First-principles data

Within DFT (PBEsol), TiVCr2N4 (Pmmm) (remark: doubtful: it relaxed to a cell whose proportions differ from the given one's by over 8%) is found to have a magnetic moment of 0.52 μB per atom. tetragonal Hg2SnSiAs4 (I-42m) was studied in DFT-LDA, where its density of states within about 0.2 eV of the Fermi level equals 0.160 states/eV per atom. tetragonal Y2Mn3CoSi4 (P-4m2) was studied in DFT (PBEsol), where its formation energy equals -0.71 eV per atom. cubic CrRuFeGa (F-43m) was studied in DFT (PBEsol), where its reflectance at 589 nm equals 65.99 %, its refractive index at 589 nm equals 4.686, its refractive index at 193 nm equals 1.032 and its extinction coefficient at 193 nm equals 1.917. Within LAK, tetragonal Cs2PdCdBr6 (I4/mmm) is found to have an electron effective mass of 0.79 electron masses. Within r2SCAN meta-GGA, triclinic C10H10FeN4O10 (P-1) (at 1.5 GPa) is found to have a theoretical band gap of 0.45 eV. Within HSE06 hybrid DFT, trigonal SrMg2As2O8 (P-3) is found to have a volume of 15.7 Å³ per atom. Lu2Si2O7 (Fd-3m) was studied in DFT (PBEsol), where its electron effective mass equals 1.12 electron masses. In4TeS3 (P21) was studied in PET-MAD-S 1.6 (machine-learned potential), where its bulk modulus equals 26 GPa. monoclinic Ir6Cu3AlIn2 (C2/m) was studied in DFT (PBEsol), where its density of states within about 0.4 eV of the Fermi level equals 0.958 states/eV per atom, its shear modulus (Hill average) equals 69.38 GPa, its Young's modulus (Hill average) equals 188.8 GPa, its Poisson's ratio (Hill average) equals 0.361, its longitudinal speed of sound in a polycrystal equals 4.529 km/s and its transverse speed of sound in a polycrystal equals 2.114 km/s. Ca2CoNi3P4 (P-4m2) was studied in BEEF-vdW, where its magnetic moment equals 0.13 μB per atom. Within MN15-L, trigonal Cs2NaFeI6 (P-3m1) is found to have a magnetic moment of 0.50 μB per atom. monoclinic IrPt2PdSi4 (Pm) ([001] axis strained uniaxially by -0.8%) was studied in DFT (PBEsol), where its density of states within about 0.2 eV of the Fermi level equals 0.234 states/eV per atom, its energy relative to the unstrained cell equals 0.633 meV/atom and its uniaxial stress, positive in tension equals -1.699 GPa. SrAg6Si2 (P4/mmm) was studied in PET-OMAD-S (machine-learned potential), where its formation energy equals -0.17 eV per atom. orthorhombic In2Ga2SbTe3 (Imm2) was studied in HSE06 hybrid DFT (remark: doubtful: it includes the strain energy of another functional's geometry), where its formation energy equals -0.22 eV per atom. orthorhombic Au4MnGa (Cmmm) was studied in HSE12, where its theoretical band gap equals 0.00 eV. Within HSE06 hybrid DFT, cubic Bi2Ta2O7 (Fd-3m) (fixed Bi2Ir2O7 cell) is found to have a theoretical band gap of 0.00 eV. Within DFT-LDA, orthorhombic Ta2Ir5Co (Amm2) (-1% (001) biaxial strain) is found to have a density of states within about 0.2 eV of the Fermi level of 0.488 states/eV per atom. Within DFT-LDA, rhombohedral Al5As4Sb (R-3m) (remark: doubtful) is found to have a density of states within about 0.2 eV of the Fermi level of 0.307 states/eV per atom. Within HSE06 hybrid DFT, monoclinic Sr2UP2O10 (C2/m) is found to have a theoretical smallest direct gap of 4.374 eV and a hole mass (harmonic mean over directions) of 2.582 m_e. Within PET-OMat-S (machine-learned potential), orthorhombic La4Ir3Cu (Pmm2) is found to have a bulk modulus of 77 GPa. monoclinic LiLu2NbO6 (P21/c) (+1.6% (010) biaxial strain) was studied in DFT (PBEsol), where its volume equals 11.7 Å³ per atom. TiTe3 (P4/mmm) (-1% biaxial strain in the (110) plane) was studied in DFT (PBEsol), where its density of states within about 0.2 eV of the Fermi level equals 0.935 states/eV per atom, its mean Fermi velocity equals 4.427 10⁵ m/s, its spin polarisation near the Fermi level equals 60.10 %, its largest spin moment on one atom equals 1.490 μB, its energy relative to the unstrained cell equals 2.772 meV/atom and its mean in-plane stress, positive in tension equals -1.481 GPa. Within PET-OMAD-S (machine-learned potential), GeIn2Te4 (I-4m2) is found to have a formation energy of -0.12 eV per atom. alpha-NbO2 (I41/a) was studied in r2SCAN meta-GGA (remark: without LO-TO splitting), where its highest zone-center phonon equals 777 cm⁻¹. Within HSEsol, a free-standing 2D crystal of SnInBiTe4 (remark: doubtful) is found to have an ionization energy of 5.46 eV. tetragonal TeO2H2 (P4/mmm) (fixed TeO2F2 cell) was studied in rev-vdW-DF2, where its median energy of the optical transitions equals 8.183 eV. tetragonal Hg8S3Se4Te (P4/mmm) was studied in PET-MAD-S 1.6 (machine-learned potential), where its formation energy equals -0.08 eV per atom. tetragonal RuFe3Zn4 (P4/mmm) (fixed RuFe3Al4 cell) was studied in HSE06 hybrid DFT (remark: doubtful: the cell isn't fully relaxed), where its magnetic moment equals 1.21 μB per atom. monoclinic In3Al2Ga2P2As5 (Cm) was studied in HSE06 hybrid DFT, where its theoretical smallest direct gap equals 1.468 eV. Within r2SCAN meta-GGA, ScBi2SeS3Cl (Cm) (-0.75% biaxial strain in the (001) plane) (remark: doubtful: a label or description may not fit the structure that was computed) is found to have an energy relative to the unstrained cell of 1.246 meV/atom and a mean in-plane stress, positive in tension of -0.871 GPa. Co2AuCu2In (P3m1) was studied in DFT (PBEsol), where its volume equals 13.4 Å³ per atom.